DFT results

| compound | system | method | remark | result |
|---|---|---|---|---|
| adsorbate-free Ru(0001) surface | ordered monolayer of the thiol C11H24OS (R-SH → RS* + ½ H2, R = 11-hydroxyundecyl), 4.54 molecules per nm², 2 per cell | rev-vdW-DF2 | this kind of calculation missed its lab check; such changes were mostly too negative | change in work function on coating -2.19 eV |
| clean (001) surface of monoclinic HfO2 | ordered monolayer of the phosphonic acid C12H27O3P (R-PO(OH)2 → RPO3H* + H*, R = dodecyl, H* on a surface anion), 3.79 molecules per nm², 1 per cell | optB88-vdW on rev-vdW-DF2 geometries | this kind of calculation missed its lab check; such changes were mostly too negative; includes a rearrangement of the surface | change in work function on coating (the step in the vacuum level, with no band bending) -1.56 eV |
| clean TiN(100) surface | ordered monolayer of the thiol C2H6S (R-SH → RS* + ½ H2, R = ethyl), 4.48 molecules per nm², 2 per cell | r2SCAN+rVV10 on rev-vdW-DF2 geometries | this kind of calculation missed its lab check; such changes were mostly too negative | change in work function on coating 1.11 eV |
| clean Cu2O(111) surface | ordered monolayer of the phosphonic acid C12H11O3P (R-PO(OH)2 → RPO3H* + H*, R = biphenyl-4-yl, H* on a surface anion), 4.84 molecules per nm², 3 per cell | rev-vdW-DF2 | this kind of calculation missed its lab check; such changes were mostly too negative; a non-stoichiometric surface may be more stable; not every molecule is bonded to the surface; protons moved, so the layer isn't quite the equation's product; includes a rearrangement of the surface | change in work function on coating (the step in the vacuum level, with no band bending) -1.49 eV |
| (0001)-oriented β-Si3N4 functionalized with OH (6.0 nm⁻²) and NH (6.0 nm⁻²) | ordered monolayer of the aminosilane C6H17NSi (O-H* + R-SiMe2(NMe2) → O-SiMe2R* + HNMe2, R = ethyl), 2 molecules per nm², 1 per cell | optB88-vdW on rev-vdW-DF2 geometries | this kind of calculation missed its lab check; such changes were mostly too negative | change in work function on coating (the step in the vacuum level, with no band bending) -1.13 eV |
| 2×1 reconstruction of Ge(100) with one H at each end of every dimer | ordered monolayer of the alkyne C6H10 (Ge-H* + R-C≡CH → Ge-CH=CHR*, R = butyl), 3.13 molecules per nm², 1 per cell | optB88-vdW on rev-vdW-DF2 geometries | this kind of calculation missed its lab check; such changes were mostly too negative | change in work function on coating (the step in the vacuum level, with no band bending) -0.80 eV |
| adsorbate-free Ag(111) surface | ordered monolayer of the thiol C4H10S (R-SH → RS* + ½ H2, R = butyl), 5.56 molecules per nm², 2 per cell | r2SCAN+rVV10 on rev-vdW-DF2 geometries | this kind of calculation missed its lab check; without the metal adatoms that real thiolates bind; such changes were mostly too negative | change in work function on coating -0.86 eV |
| adsorbate-free Cu(100) surface | ordered monolayer of the thiol C6H6S (R-SH → RS* + ½ H2, R = phenyl), 4.51 molecules per nm², 2 per cell | r2SCAN+rVV10 on rev-vdW-DF2 geometries | this kind of calculation missed its lab check; without the metal adatoms that real thiolates bind; such changes were mostly too negative | change in work function on coating -1.57 eV |
| adsorbate-free Au(111) surface | ordered monolayer of the phosphonic acid C6H7O3P (R-PO(OH)2 → RPO3H* + ½ H2, R = phenyl), 4.58 molecules per nm², 2 per cell | BEEF-vdW on rev-vdW-DF2 geometries | this kind of calculation missed its lab check; such changes were mostly too negative; without the herringbone reconstruction | change in work function on coating -1.03 eV |
| bare monoclinic WO3(001) | ordered monolayer of the thiol C12H26S (R-SH → RS* + H*, R = dodecyl, H* on a surface anion), 3.69 molecules per nm², 2 per cell | rev-vdW-DF2 | this kind of calculation missed its lab check; such changes were mostly too negative; protons moved, so the layer isn't quite the equation's product | change in work function on coating (the step in the vacuum level, with no band bending) -1.84 eV |
| adsorbate-free Ta(110) surface | ordered monolayer of the phosphonic acid C4H11O3P (R-PO(OH)2 → RPO3H* + ½ H2, R = butyl), 4.35 molecules per nm², 1 per cell | rev-vdW-DF2 | this kind of calculation missed its lab check; such changes were mostly too negative | change in work function on coating -2.50 eV |
| adsorbate-free W(110) surface | ordered monolayer of the amine C18H39N (R-NH2 → RNH2*, R = octadecyl), 3.54 molecules per nm², 1 per cell | BEEF-vdW on rev-vdW-DF2 geometries | this kind of calculation missed its lab check; such changes were mostly too negative | change in work function on coating -2.58 eV |
| bare monoclinic ZrO2(-111) | ordered monolayer of the thiol C18H38S (R-SH → RS* + H*, R = octadecyl, H* on a surface anion), 4.51 molecules per nm², 2 per cell | optB88-vdW on rev-vdW-DF2 geometries | this kind of calculation missed its lab check; such changes were mostly too negative; protons moved, so the layer isn't quite the equation's product | change in work function on coating (the step in the vacuum level, with no band bending) -0.54 eV |
| bare anatase TiO2(101) | ordered monolayer of the thiol C8H18S (R-SH → RS* + H*, R = octyl, H* on a surface anion), 5.17 molecules per nm², 2 per cell | rev-vdW-DF2 | this kind of calculation missed its lab check; such changes were mostly too negative; protons moved, so the layer isn't quite the equation's product | change in work function on coating (the step in the vacuum level, with no band bending) -1.34 eV |
| (101) surface of α-cristobalite SiO2 with a single-silanol density of 4.9 nm⁻² | ordered monolayer of the aminosilane C16H37NSi (O-H* + R-SiMe2(NMe2) → O-SiMe2R* + HNMe2, R = dodecyl), 2.45 molecules per nm², 2 per cell | BEEF-vdW on rev-vdW-DF2 geometries | this kind of calculation missed its lab check; such changes were mostly too negative | change in work function on coating (the step in the vacuum level, with no band bending) -0.63 eV |
| adsorbate-free Mo(110) surface | ordered monolayer of the amine C10H6F17N (R-NH2 → RNH2*, R = 1H,1H,2H,2H-perfluorodecyl), 3.58 molecules per nm², 1 per cell | r2SCAN+rVV10 on rev-vdW-DF2 geometries | this kind of calculation missed its lab check; such changes were mostly too negative | change in work function on coating -1.26 eV |
| Si(111) with every atop Si site capped by one H atom | ordered monolayer of the alkyne C6H10 (Si-H* + R-C≡CH → Si-CH=CHR*, R = butyl), 3.13 molecules per nm², 2 per cell | optB88-vdW on rev-vdW-DF2 geometries | this kind of calculation missed its lab check; such changes were mostly too negative | change in work function on coating (the step in the vacuum level, with no band bending) -0.82 eV |
| bare (0001)-oriented α-Al2O3 substrate | ordered monolayer of the amine C12H27N (R-NH2 → RNH2*, R = dodecyl), 2.56 molecules per nm², 1 per cell | BEEF-vdW on rev-vdW-DF2 geometries | this kind of calculation missed its lab check; such changes were mostly too negative | change in work function on coating (the step in the vacuum level, with no band bending) -1.75 eV |
| adsorbate-free Pt(111) surface | ordered monolayer of the thiol C8H18S (R-SH → RS* + ½ H2, R = octyl), 5 molecules per nm², 1 per cell | optB88-vdW on rev-vdW-DF2 geometries | this kind of calculation missed its lab check; such changes were mostly too negative; noisy by about 0.05 eV | change in work function on coating -2.31 eV |
| adsorbate-free Co(0001) surface | ordered monolayer of the thiol C11H24S (R-SH → RS* + ½ H2, R = undecyl), 3.81 molecules per nm², 1 per cell | rev-vdW-DF2 | this kind of calculation missed its lab check; such changes were mostly too negative | change in work function on coating -1.75 eV |